Crystal; System; Theory; Remark; Result
strained H:Si(001)-2×1 (ε_∥ = −3.0%); neutral Sb atom on Si's site, cell area 2.22 nm²; r2SCAN+rVV10; "this method missed its lab check; a state is metallic, and so sensitive to the k-mesh"; "segregation energy from the ninth atomic layer to the top atomic layer (negative if favourable) 0.32 eV; segregation energy from the ninth atomic layer to the second atomic layer (negative if favourable) 0.02 eV; segregation energy from the ninth atomic layer to the third atomic layer (between the dimer rows) (negative if favourable) 0.02 eV; segregation energy from the ninth atomic layer to the third atomic layer (under a dimer row) (negative if favourable) 0.08 eV; segregation energy from the ninth atomic layer to the fourth atomic layer (between the dimer rows) (negative if favourable) -0.06 eV; segregation energy from the ninth atomic layer to the fourth atomic layer (under a dimer row) (negative if favourable) 0.14 eV"
otherwise H-covered Si0.5Ge0.5(001)-2×1, strained to the lattice of Si (−2.0%); reaction Ge2H6(g) → GeH3* + GeH3* (dissociative adsorption) at the two atoms of one dimer (bare Ge and bare Ge), 2.36 nm² cell; transition-state theory on HSE06-D3(BJ)//r2SCAN+rVV10 with a ωB97M-V cluster correction; "r2SCAN+rVV10 missed its lab check on barriers; one random arrangement of the alloy"; "log10 of the rate of crossing the barrier in s⁻¹ (from the gas at 1 Torr, per free site, 400 °C) -3.1; log10 of the rate of crossing the barrier in s⁻¹ (from the gas at 1 Torr, per free site, 600 °C) -2.0; log10 of the rate of crossing the barrier in s⁻¹ (from the gas at 1 Torr, per free site, 800 °C) -1.3; log10 of the rate of crossing the barrier in s⁻¹ (from the gas at 1 Torr, per free site, 1000 °C) -0.8; log10 of the rate constant of crossing the barrier in s⁻¹ (from the adsorbed state, 400 °C) 3.6; log10 of the rate constant of crossing the barrier in s⁻¹ (from the adsorbed state, 600 °C) 5.6"
atomic F adsorbed on TiN(111), with a full layer of NH in the places of the next N; 1.08 adsorbates per nm²; RPBE; "not checked against measurements; an idealized termination; a bond of the surface opens"; "adsorption energy (negative if bound) -4.34 eV; adsorption energy (against half a free F2 molecule) -3.35 eV"
adatom of O on free-standing monolayer WS2 (2H) under 2% biaxial compression; -; HSE06; not checked against measurements; formation energy when neutral (from O2 gas) -0.15 eV